Computed values

r2SCAN meta-GGA run on Al at the Σ11 (113) symmetric tilt boundary about [1-10] in fcc Rh, areal solute density 1.19 atoms/nm² (remark: this method missed its lab check) finished: most negative segregation energy among the sites, from the most stable site in bulk Rh (negative = attractive) = -0.10 eV